Ni(NH3)2I2 (space group P2/m) was studied in r2SCAN+rVV10, where its net moment equals 0.00 μB per atom.